Simulation summary

r2SCAN gives Ga2 In1 Os1 [#102] a density ρ of 9.40 g cm⁻³, an E_hull (compound itself excluded from the hull) of 53 meV per atom and a cohesive energy (E_coh) of 4.22 eV atom⁻¹.
PBE predicts that Co8 Fe3 Ga1 [#71] has a density ρ of 8.57 g cm⁻³, an E_hull (compound itself excluded from the hull) of 51 meV per atom, a cohesive energy (E_coh) of 4.84 eV atom⁻¹ and a DOS at E_F of 1.09 per eV per atom.
r2SCAN predicts that F1 Li2 Nb1 O2 [#194] has a density ρ of 4.81 g cm⁻³, an E_hull (compound itself excluded from the hull) of 3 meV per atom and a cohesive energy (E_coh) of 5.48 eV atom⁻¹.
r2SCAN+U gives Co2 Fe1 O6 Ta1 [#146] a density ρ of 7.01 g cm⁻³ and an E_hull (compound itself excluded from the hull) of 21 meV per atom.
r2SCAN predicts that Al2 Ca1 Se4 [#227] has a density ρ of 3.95 g cm⁻³ and a cohesive energy (E_coh) of 3.97 eV atom⁻¹.
r2SCAN predicts that Ag1 Al1 O8 S2 [#12] has a density ρ of 3.75 g cm⁻³, an E_hull (compound itself excluded from the hull) of 5 meV per atom and a cohesive energy (E_coh) of 4.64 eV atom⁻¹.
r2SCAN predicts that Au4 Ho3 Sb4 [#121] has a density ρ of 10.28 g cm⁻³, an E_hull (compound itself excluded from the hull) of 51 meV per atom and a DOS at E_F of 0.29 per eV per atom.
r2SCAN predicts that Ce1 Pt2 Rh1 [#123] has a density ρ of 15.20 g cm⁻³, a cohesive energy (E_coh) of 6.12 eV atom⁻¹ and a DOS at E_F of 0.81 per eV per atom.